Relaxed structures from a DFT study of Sn on In's site near the interface of amorphous HfO2 on amorphous In3GaZn2O8

They can include metastable forms and reference structures, such as a clean host or a free molecule. Learned potentials proposed many of the starting structures, and made any amorphous part.

A periodic cell (Ga10Hf40In29O160SnZn20, net moment 1 μB), relaxed in r2SCAN:
260
Lattice="11 0 0 0 11 0 0 0 26.6804" pbc="T T T"
O 4.355 5.747 0.324
In 1.731 9.24 0.259
O 5.068 0.029 0.501
O 3.491 8.271 0.718
Ga 0.847 4.074 0.759
O 10.522 5.401 0.911
In 9.641 1.836 0.958
Zn 5.126 1.891 1.087
O 0.403 7.8 1.135
O 7.011 5.301 1.422
Zn 6.906 7.378 1.413
O 7.405 9.687 1.488
O 8.853 7.35 1.569
In 9.619 9.395 1.792
In 1.956 0.959 1.873
O 0.618 2.587 1.937
O 0.714 10.245 1.888
O 1.953 5.068 1.969
In 4.898 9.528 1.954
In 3.669 6.525 2.107
Zn 7.235 0.428 2.337
In 8.891 5.269 2.334
O 3.611 2.171 2.429
Ga 0.739 6.462 2.408
O 9.25 0.411 2.489
O 6.477 2.296 2.499
Zn 5.947 4.135 2.495
O 9.178 3.209 2.759
O 5.399 7.628 2.751
O 3.143 10.427 2.91
Zn 3.036 3.82 3.273
O 2.119 7.358 3.295
O 4.606 5.046 3.47
O 5.774 10.74 3.577
O 10.513 5.921 3.667
In 1.541 9.273 3.682
Zn 4.209 0.864 3.851
O 10.275 9.092 3.889
Zn 7.788 2.47 3.977
In 0.006 3.426 4.008
O 7.875 5.632 4.227
O 0.685 1.321 4.429
In 9.943 0.119 4.522
In 5.764 6.611 4.661
In 9.242 7.381 4.67
O 1.873 3.991 4.766
O 7.29 8.112 4.893
O 8.021 0.72 4.958
In 6.659 9.964 5.341
O 3.394 1.275 5.531
O 9.757 3.68 5.637
O 7.02 3.123 5.674
O 3.82 6.953 5.66
O 1.862 9.431 5.758
Ga 8.063 4.682 5.858
In 2.595 5.298 6.207
Sn 1.517 1.028 6.288
O 6.303 5.544 6.368
O 4.769 9.713 6.379
Ga 3.349 8.5 6.517
O 10.706 0.013 6.558
O 9.907 7.927 6.565
Ga 4.266 0.397 6.949
Zn 5.478 3.637 6.862
In 7.599 1.477 6.959
Zn 0.355 9.099 7.01
O 7.496 10.394 7.228
O 5.531 1.603 7.414
O 3.809 4.272 7.498
O 8.792 5.308 7.473
O 0.989 5.537 7.462
In 10.565 3.976 7.643
O 0.923 2.271 7.802
O 2.674 0.263 7.868
Ga 9.13 7.047 7.946
O 9.102 2.309 8.078
Zn 6.339 6.078 8.182
O 2.766 8.114 8.23
In 10.181 0.489 8.591
O 6.317 4.087 8.802
O 7.523 7.565 8.753
O 0.452 9.743 8.881
Zn 1.45 6.706 8.972
In 6.984 9.671 9.087
O 10.398 7.013 9.297
Zn 5.411 1.341 9.442
Zn 2.07 1.965 9.373
In 4.292 4.469 9.551
In 2.588 9.766 9.556
O 4.938 10.402 9.573
O 7.28 1.225 9.697
In 8.014 3.372 9.744
O 10.047 4.229 9.793
O 5.252 6.441 9.831
O 9.007 10.012 9.769
O 3.95 2.446 9.872
O 2.63 5.652 10.237
Ga 10.485 8.775 10.281
O 10.41 1.198 10.509
O 2.282 0.46 10.72
O 1.33 8.021 10.715
Ga 9.791 5.896 10.78
In 6.997 7.065 11.004
In 3.747 7.189 11.135
O 1.628 2.964 11.171
O 7.996 5.256 11.162
O 6.612 9.094 11.159
In 8.493 0.577 11.271
O 9.153 7.654 11.348
In 10.584 3.028 11.598
O 3.529 9.163 11.598
Ga 5.129 10.137 11.562
Zn 0.74 0.382 11.845
O 8.476 2.696 11.773
In 3.545 1.921 11.923
O 4.038 4.074 12.092
In 2.013 4.79 12.107
O 10.792 9.688 12.087
O 5.424 0.898 12.218
O 10.856 5.238 12.183
O 5.389 6.761 12.549
In 1.336 8.349 12.799
Zn 8.039 4.22 12.907
In 9.122 8.796 13.117
O 8.049 10.692 13.054
O 10.803 1.506 13.155
O 2.585 6.595 13.186
Ga 4.97 5.099 13.267
O 2.595 0.993 13.559
O 5.197 9.861 13.674
O 6.387 4.097 13.8
O 10.705 7.503 13.884
O 1.221 3.925 13.954
Zn 5.861 8.053 13.988
O 7.712 7.697 14.075
Hf 6.351 0.427 14.225
Zn 3.372 10.372 14.335
O 9.192 4.594 14.416
Hf 10.969 5.589 14.385
Zn 9.771 0.72 14.688
Hf 1.177 2.029 14.692
O 2.237 8.773 14.681
O 4.307 5.299 15.005
O 5.191 1.937 15.095
O 8.069 0.451 15.404
Hf 3.136 6.995 15.355
O 0.476 10.943 15.378
Zn 8.284 6.715 15.573
O 10.428 2.428 15.668
O 4.894 7.982 15.678
Hf 5.81 3.905 15.777
O 1.485 5.915 15.835
O 2.456 2.382 16.225
O 5.847 10.768 16.178
O 9.997 5.959 16.26
O 3.108 10.728 16.286
O 7.476 2.817 16.384
Hf 9.252 3.868 16.435
O 6.937 5.464 16.385
Hf 1.36 9.743 16.671
Hf 4.335 1.209 16.851
O 7.645 7.956 17.047
Hf 5.816 8.945 17.204
Hf 7.789 0.932 17.329
O 4.643 3.42 17.348
O 2.504 7.835 17.287
O 10.802 8.299 17.374
O 0.143 4.122 17.591
Hf 0.649 6.427 17.661
O 9.484 10.698 17.66
Hf 2.028 3.329 17.91
O 9.244 2.095 18.245
O 8.627 4.662 18.216
O 5.943 1.286 18.314
Hf 9.045 8.821 18.336
Hf 7.077 6.033 18.352
O 5.309 7.4 18.431
O 4.493 9.917 18.522
O 7.229 10.041 18.523
O 1.292 10.681 18.471
O 3.361 1.886 18.674
O 2.192 5.196 18.718
O 0.897 2.149 19.122
Hf 10.489 0.577 19.229
O 5.978 4.828 19.346
Hf 5.238 3.009 19.442
Hf 10.056 3.692 19.432
Hf 3.603 8.162 19.366
O 10.684 5.885 19.502
O 8.349 7.202 19.49
O 1.49 7.731 19.739
O 10.015 9.497 19.998
Hf 5.908 10.715 20.04
Hf 2.504 0.682 20.091
O 6.832 2.45 20.498
Hf 1.534 5.791 20.642
O 4.523 1.055 20.723
O 9.826 1.954 20.703
O 8.721 4.515 20.731
O 3.629 6.596 20.657
O 2.725 9.717 20.733
O 5.094 9.053 20.909
O 0.639 0.194 21.004
O 0.492 4.005 21.036
O 4.283 3.703 21.134
Hf 9.302 6.36 21.141
Hf 0.708 9.084 21.194
O 7.341 10.675 21.388
O 2.301 1.936 21.713
O 0.11 6.991 21.881
Hf 7.498 3.489 21.99
Hf 0.316 2.154 22.079
O 8.037 7.626 22.089
Hf 4.407 5.505 22.213
O 6.421 5.21 22.381
O 2.267 5.644 22.535
Hf 4.156 2.163 22.645
Hf 3.917 9.14 22.589
Hf 8.218 9.539 22.665
O 1.972 8.572 22.822
O 10.234 9.406 22.796
O 4.206 0.042 23.102
O 8.871 5.381 23.081
O 6.197 2.367 23.247
O 8.914 2.622 23.27
O 4.816 7.373 23.269
O 4.045 4.066 23.623
O 0.608 0.683 23.713
O 0.446 3.265 23.811
Hf 7.271 6.599 23.802
Hf 1.361 6.874 23.827
O 8.633 10.932 24.244
O 7.288 8.66 24.265
O 3.22 1.845 24.544
Hf 9.734 4.22 24.544
Hf 7.54 1.714 24.673
Hf 10.518 10.259 24.691
O 3.766 9.207 24.848
O 6.151 0.194 24.911
O 10.945 5.914 24.907
O 5.773 5.801 24.998
O 2.815 6.314 25.05
Hf 4.145 0.13 25.245
O 0.589 8.506 25.239
Hf 1.18 1.91 25.252
O 8.057 3.521 25.483
O 8.419 6.274 25.488
Hf 3.872 4.318 25.597
Hf 4.503 7.388 25.59
Hf 7.293 9.91 26.084
O 10.859 0.583 26.192
O 10.617 3.135 26.205
O 9.297 9.165 26.221
O 5.309 3.142 26.328
O 2.19 3.498 26.297
Zn 6.763 4.681 26.305
Hf 10.038 7.119 26.355
O 2.396 0.304 26.475
O 7.951 0.972 26.626
O 6.058 8.3 26.556

A periodic cell (Ga10Hf40In29O160SnZn20, charge +1), relaxed in r2SCAN:
260
Lattice="11 0 0 0 11 0 0 0 26.6804" pbc="T T T"
O 4.364 5.746 0.335
In 1.733 9.234 0.252
O 5.06 0.036 0.522
O 3.486 8.267 0.732
Ga 0.86 4.066 0.764
O 10.541 5.402 0.931
In 9.653 1.827 0.958
Zn 5.121 1.895 1.09
O 0.399 7.81 1.152
O 7.021 5.298 1.429
Zn 6.912 7.374 1.419
O 7.413 9.676 1.497
O 8.858 7.345 1.6
In 9.622 9.393 1.791
In 1.972 0.954 1.862
In 4.904 9.519 1.949
O 0.717 10.251 1.895
O 0.633 2.584 1.958
O 1.961 5.063 1.977
In 3.668 6.524 2.11
Zn 7.231 0.439 2.288
In 8.898 5.259 2.339
O 3.615 2.163 2.444
Ga 0.737 6.453 2.407
O 9.252 0.41 2.498
O 6.478 2.299 2.508
Zn 5.943 4.135 2.48
O 9.188 3.2 2.769
O 5.398 7.624 2.765
O 3.146 10.419 2.914
Zn 3.039 3.818 3.27
O 2.114 7.346 3.308
O 4.611 5.04 3.474
O 5.781 10.745 3.572
O 10.517 5.918 3.677
In 1.54 9.265 3.659
Zn 4.206 0.848 3.859
O 10.277 9.095 3.894
Zn 7.789 2.455 3.979
In 0.018 3.411 4.007
O 7.884 5.627 4.233
O 0.687 1.299 4.442
In 9.94 0.115 4.521
In 5.768 6.603 4.66
In 9.242 7.374 4.656
O 1.878 3.986 4.764
O 7.296 8.109 4.889
O 8.026 0.712 4.968
In 6.657 9.96 5.324
O 3.386 1.25 5.54
O 9.764 3.656 5.629
O 7.028 3.11 5.678
O 3.814 6.948 5.653
O 1.851 9.453 5.737
Ga 8.068 4.666 5.854
In 2.6 5.288 6.208
Sn 1.519 0.967 6.286
O 6.305 5.536 6.362
O 4.763 9.703 6.356
Ga 3.338 8.501 6.494
O 9.915 7.898 6.552
O 10.696 10.984 6.553
Zn 5.483 3.625 6.863
Ga 4.268 0.377 6.965
In 7.594 1.462 6.971
Zn 0.356 9.072 7.012
O 7.479 10.378 7.215
O 5.528 1.591 7.405
O 3.819 4.273 7.496
O 8.799 5.285 7.463
O 0.991 5.508 7.459
In 10.57 3.949 7.637
O 0.924 2.23 7.784
O 2.67 0.223 7.864
Ga 9.131 7.026 7.936
O 9.111 2.289 8.066
Zn 6.335 6.061 8.18
O 2.721 8.109 8.188
In 10.188 0.477 8.589
O 7.524 7.547 8.735
O 6.322 4.07 8.794
O 0.443 9.729 8.872
Zn 1.445 6.683 8.972
In 6.982 9.647 9.075
O 10.396 6.998 9.286
Zn 5.416 1.328 9.449
Zn 2.062 1.944 9.37
O 4.946 10.389 9.542
In 4.294 4.452 9.557
In 2.576 9.734 9.559
O 7.288 1.221 9.675
In 8.019 3.363 9.741
O 10.051 4.211 9.78
O 5.253 6.423 9.828
O 9.001 10.002 9.753
O 3.945 2.427 9.855
O 2.63 5.641 10.228
Ga 10.476 8.762 10.276
O 10.411 1.184 10.505
O 2.277 0.439 10.709
O 1.323 8.013 10.701
Ga 9.791 5.88 10.772
In 6.999 7.047 11.005
O 7.999 5.239 11.149
O 6.608 9.075 11.139
O 1.628 2.949 11.156
In 3.754 7.159 11.155
In 8.491 0.565 11.262
O 9.15 7.64 11.338
In 10.585 3.012 11.602
O 3.536 9.143 11.562
Ga 5.131 10.12 11.55
Zn 0.743 0.367 11.849
O 8.476 2.683 11.763
In 3.543 1.905 11.913
O 4.045 4.064 12.069
In 2.012 4.771 12.099
O 10.788 9.673 12.076
O 5.421 0.883 12.19
O 10.856 5.219 12.17
O 5.402 6.743 12.548
In 1.328 8.329 12.791
Zn 8.038 4.202 12.904
O 8.038 10.673 13.036
In 9.12 8.784 13.113
O 10.8 1.49 13.152
O 2.597 6.583 13.156
Ga 4.971 5.08 13.263
O 2.592 0.977 13.544
O 5.192 9.848 13.655
O 6.385 4.073 13.792
O 1.22 3.908 13.941
O 10.701 7.482 13.87
Zn 5.863 8.043 13.99
O 7.713 7.681 14.067
Hf 6.35 0.411 14.223
Zn 3.37 10.359 14.334
O 9.191 4.572 14.409
Hf 10.964 5.569 14.381
Zn 9.776 0.709 14.698
Hf 1.18 2.013 14.693
O 2.24 8.754 14.663
O 4.306 5.287 14.996
O 5.189 1.919 15.087
O 8.07 0.43 15.396
Hf 3.137 6.987 15.355
O 0.482 10.93 15.374
Zn 8.28 6.704 15.573
O 10.433 2.417 15.665
O 4.896 7.971 15.675
Hf 5.812 3.89 15.773
O 1.483 5.902 15.822
O 2.458 2.37 16.222
O 5.847 10.751 16.17
O 9.995 5.943 16.253
O 3.108 10.712 16.282
O 7.476 2.798 16.378
Hf 9.249 3.853 16.437
O 6.94 5.445 16.383
Hf 1.36 9.729 16.677
Hf 4.336 1.195 16.848
O 7.646 7.941 17.047
Hf 5.817 8.931 17.206
Hf 7.792 0.916 17.325
O 4.65 3.402 17.345
O 2.501 7.822 17.277
O 10.802 8.283 17.373
O 0.142 4.111 17.59
Hf 0.648 6.41 17.654
O 9.487 10.684 17.66
Hf 2.026 3.315 17.91
O 9.243 2.083 18.244
O 8.627 4.648 18.219
O 5.946 1.271 18.312
Hf 9.046 8.806 18.337
Hf 7.076 6.019 18.352
O 5.308 7.385 18.429
O 4.494 9.905 18.523
O 7.23 10.028 18.522
O 1.293 10.668 18.472
O 3.362 1.874 18.673
O 2.192 5.183 18.715
O 0.897 2.138 19.124
Hf 10.489 0.565 19.23
Hf 5.24 2.994 19.441
Hf 10.056 3.681 19.434
O 5.982 4.811 19.35
Hf 3.609 8.15 19.372
O 10.686 5.875 19.504
O 8.346 7.189 19.493
O 1.497 7.722 19.743
O 10.019 9.483 19.999
Hf 5.911 10.703 20.04
Hf 2.506 0.671 20.092
O 6.832 2.429 20.502
Hf 1.537 5.78 20.64
O 4.524 1.041 20.726
O 9.826 1.945 20.706
O 8.726 4.505 20.741
O 3.632 6.58 20.66
O 2.725 9.708 20.74
O 5.092 9.038 20.909
O 0.64 0.186 21.006
O 0.495 3.993 21.039
O 4.292 3.689 21.14
Hf 9.304 6.353 21.14
Hf 0.71 9.073 21.195
O 7.339 10.66 21.394
O 2.305 1.923 21.718
O 0.113 6.981 21.885
Hf 7.497 3.472 21.989
Hf 0.32 2.146 22.076
O 8.038 7.617 22.097
Hf 4.411 5.491 22.213
O 6.427 5.197 22.389
O 2.271 5.631 22.539
Hf 4.16 2.151 22.646
Hf 3.917 9.131 22.59
Hf 8.215 9.529 22.673
O 1.973 8.562 22.83
O 10.231 9.401 22.803
O 4.218 0.029 23.112
O 8.88 5.377 23.095
O 6.202 2.356 23.261
O 8.91 2.614 23.281
O 4.813 7.365 23.278
O 4.049 4.056 23.63
O 0.613 0.671 23.719
O 0.447 3.252 23.818
Hf 7.278 6.586 23.805
Hf 1.365 6.86 23.825
O 7.288 8.646 24.28
O 8.63 10.921 24.264
Hf 9.739 4.21 24.546
O 3.223 1.833 24.551
Hf 7.541 1.71 24.684
Hf 10.522 10.252 24.69
O 6.155 0.186 24.932
O 10.95 5.905 24.919
O 3.759 9.2 24.862
O 5.778 5.797 25.006
O 2.818 6.303 25.061
Hf 4.15 0.121 25.249
O 0.588 8.496 25.247
Hf 1.187 1.904 25.251
O 8.074 3.507 25.507
O 8.421 6.27 25.508
Hf 3.879 4.316 25.602
Hf 4.505 7.382 25.589
Hf 7.302 9.895 26.085
O 10.862 0.58 26.199
O 10.631 3.135 26.222
O 9.304 9.156 26.236
O 5.32 3.147 26.343
O 2.206 3.48 26.314
Zn 6.778 4.683 26.306
Hf 10.046 7.11 26.36
O 2.397 0.293 26.483
O 6.048 8.305 26.579
O 7.95 0.962 26.654

A periodic cell (Ga10Hf40In29O160SnZn20, charge +1), relaxed in r2SCAN:
260
Lattice="11 0 0 0 11 0 0 0 26.6804" pbc="T T T"
O 4.34 5.783 0.338
In 1.721 9.256 0.259
O 5.09 0.071 0.503
O 3.494 8.311 0.687
Ga 0.834 4.11 0.764
In 9.658 1.835 0.937
O 10.472 5.397 0.936
Zn 5.063 1.919 1.103
O 0.415 7.765 1.101
O 7.02 5.366 1.393
Zn 6.913 7.436 1.408
O 7.41 9.712 1.49
O 8.859 7.384 1.64
In 9.597 9.445 1.8
O 0.665 10.219 1.831
In 4.882 9.576 1.938
In 1.879 0.946 1.969
O 0.591 2.637 2.003
O 1.915 5.106 1.994
In 3.622 6.604 2.084
Zn 7.2 0.498 2.228
In 8.86 5.301 2.342
O 3.574 2.171 2.43
Zn 5.912 4.19 2.377
Ga 0.73 6.527 2.442
O 9.218 0.499 2.504
O 6.487 2.373 2.484
O 5.376 7.687 2.724
O 3.151 10.416 2.879
O 9.184 3.305 2.962
Zn 3.108 3.863 3.21
O 2.094 7.468 3.271
O 4.631 5.113 3.42
O 5.759 10.838 3.555
O 10.522 5.898 3.72
In 1.494 9.405 3.761
Zn 4.126 0.859 3.88
In 0.088 3.675 3.923
O 10.186 9.137 3.886
Zn 7.725 2.458 4.005
O 0.984 0.617 4.228
O 7.853 5.691 4.252
In 9.94 0.215 4.525
In 5.686 6.701 4.612
O 1.983 4.076 4.708
In 9.192 7.448 4.668
O 7.224 8.15 4.888
O 8.007 0.743 5.013
In 6.602 10.016 5.305
O 3.308 1.45 5.531
O 10.794 2.696 5.704
O 3.829 6.941 5.668
O 7.122 3.151 5.762
O 1.791 9.125 5.794
Ga 7.751 4.858 5.903
Sn 1.351 1.314 6.188
In 2.651 5.295 6.232
O 4.667 9.764 6.25
O 6.155 5.636 6.391
Ga 3.331 8.47 6.546
O 10.711 0.045 6.557
O 9.84 7.97 6.56
Ga 4.134 0.425 6.874
Zn 5.45 3.521 6.954
Zn 0.31 9.14 6.998
In 7.612 1.405 7.053
O 9.038 5.251 7.122
O 7.42 10.328 7.213
O 5.506 1.539 7.349
O 1.022 5.484 7.462
O 3.818 4.254 7.558
In 10.661 3.876 7.668
O 2.586 0.233 7.794
Ga 9.176 6.956 7.896
O 0.925 2.193 8.026
O 9.127 2.326 8.06
Zn 6.191 6.124 8.216
O 2.884 8.046 8.298
In 10.303 0.521 8.604
O 7.564 7.435 8.719
O 6.355 4.106 8.764
O 0.471 9.704 8.886
Zn 1.474 6.677 8.977
In 7.019 9.554 9.064
O 10.41 6.96 9.263
Zn 5.411 1.232 9.404
Zn 2.15 1.903 9.439
In 2.613 9.756 9.516
O 7.294 1.245 9.623
In 4.312 4.423 9.624
O 4.964 10.328 9.558
O 9.018 10.001 9.725
In 8.019 3.355 9.754
O 10.036 4.221 9.766
O 4.016 2.393 9.894
O 5.255 6.404 9.89
O 2.632 5.602 10.245
Ga 10.495 8.749 10.265
O 10.412 1.167 10.54
O 2.322 0.406 10.747
O 1.323 7.963 10.715
Ga 9.806 5.875 10.777
In 7.006 7.014 11.072
In 3.714 7.165 11.143
O 6.635 9.045 11.132
In 8.477 0.543 11.229
O 1.657 2.916 11.215
O 8.012 5.22 11.173
O 9.171 7.631 11.324
In 10.596 2.999 11.607
O 3.534 9.136 11.589
Ga 5.146 10.085 11.56
O 8.479 2.659 11.761
Zn 0.766 0.359 11.866
In 3.591 1.888 11.957
O 4.072 4.055 12.071
In 2.025 4.752 12.126
O 10.805 9.665 12.069
O 5.464 0.856 12.189
O 10.861 5.191 12.172
O 5.381 6.752 12.562
In 1.34 8.327 12.795
Zn 8.058 4.172 12.919
O 8.052 10.663 13.023
In 9.136 8.78 13.104
O 10.822 1.488 13.165
O 2.589 6.566 13.176
Ga 4.978 5.086 13.272
O 2.62 0.968 13.57
O 5.215 9.836 13.663
O 6.396 4.081 13.793
O 10.707 7.477 13.866
O 1.233 3.907 13.967
O 7.724 7.644 14.027
Zn 5.875 8.032 14.01
Hf 6.37 0.406 14.223
Zn 3.392 10.342 14.345
O 9.211 4.557 14.416
Hf 10.977 5.568 14.388
Zn 9.794 0.706 14.7
Hf 1.195 2.007 14.705
O 2.25 8.748 14.669
O 4.313 5.282 15.003
O 5.204 1.919 15.082
O 8.086 0.424 15.391
Hf 3.144 6.983 15.362
O 0.498 10.926 15.378
Zn 8.289 6.707 15.566
O 10.45 2.408 15.683
O 4.903 7.97 15.685
Hf 5.826 3.89 15.774
O 1.492 5.903 15.834
O 2.476 2.371 16.23
O 5.862 10.757 16.172
O 10.002 5.946 16.252
O 3.123 10.711 16.289
O 7.491 2.797 16.373
Hf 9.266 3.851 16.442
O 6.947 5.452 16.381
Hf 1.373 9.732 16.687
Hf 4.347 1.2 16.85
O 7.658 7.953 17.033
Hf 5.827 8.939 17.21
Hf 7.802 0.919 17.323
O 4.666 3.405 17.345
O 2.51 7.826 17.283
O 10.811 8.289 17.375
O 0.15 4.118 17.596
Hf 0.656 6.418 17.66
O 9.498 10.694 17.659
Hf 2.034 3.323 17.913
O 9.249 2.09 18.249
O 8.635 4.654 18.218
O 5.957 1.279 18.314
Hf 7.085 6.025 18.349
Hf 9.054 8.816 18.334
O 5.322 7.397 18.437
O 4.505 9.915 18.523
O 7.24 10.034 18.523
O 1.3 10.678 18.478
O 3.372 1.884 18.675
O 2.199 5.189 18.72
O 0.906 2.147 19.128
Hf 10.495 0.575 19.235
O 5.99 4.82 19.347
Hf 5.247 3.004 19.443
Hf 10.063 3.691 19.44
Hf 3.619 8.163 19.378
O 10.693 5.886 19.506
O 8.355 7.199 19.486
O 1.505 7.734 19.745
O 10.023 9.495 19.999
Hf 5.917 10.72 20.039
Hf 2.512 0.689 20.098
O 6.84 2.444 20.503
Hf 1.543 5.793 20.643
O 4.531 1.059 20.728
O 9.835 1.957 20.71
O 8.73 4.52 20.739
O 3.639 6.59 20.658
O 2.733 9.724 20.739
O 5.1 9.059 20.913
O 0.647 0.2 21.012
O 0.497 4.007 21.046
O 4.301 3.708 21.143
Hf 9.31 6.367 21.139
Hf 0.718 9.089 21.194
O 7.35 10.684 21.387
O 2.309 1.946 21.722
O 0.115 6.997 21.886
Hf 7.498 3.495 21.987
Hf 0.324 2.162 22.088
O 8.045 7.635 22.089
Hf 4.413 5.513 22.221
O 6.429 5.221 22.385
O 2.271 5.651 22.54
Hf 3.919 9.16 22.593
Hf 4.161 2.176 22.651
Hf 8.225 9.547 22.661
O 1.978 8.578 22.826
O 10.239 9.423 22.799
O 4.202 0.064 23.114
O 8.881 5.395 23.094
O 6.204 2.384 23.261
O 8.915 2.633 23.273
O 4.819 7.389 23.271
O 4.05 4.078 23.634
O 0.63 0.689 23.73
O 0.447 3.267 23.831
Hf 7.272 6.611 23.798
Hf 1.359 6.883 23.825
O 7.292 8.671 24.264
O 8.633 10.938 24.259
Hf 9.739 4.229 24.544
O 3.233 1.871 24.569
Hf 7.546 1.724 24.67
Hf 10.528 10.269 24.687
O 3.767 9.227 24.843
O 6.152 0.211 24.913
O 10.947 5.923 24.928
O 5.766 5.819 25
O 2.818 6.327 25.05
O 0.585 8.52 25.235
Hf 4.141 0.147 25.256
Hf 1.201 1.916 25.273
O 8.076 3.517 25.504
O 8.405 6.283 25.502
Hf 3.866 4.349 25.607
Hf 4.5 7.412 25.581
Hf 7.298 9.919 26.067
O 10.852 0.601 26.195
O 10.628 3.146 26.235
O 9.296 9.17 26.235
O 2.187 3.525 26.324
Zn 6.793 4.718 26.277
O 5.305 3.208 26.394
Hf 10.036 7.13 26.361
O 2.396 0.333 26.503
O 7.944 0.987 26.649
O 6.057 8.332 26.552
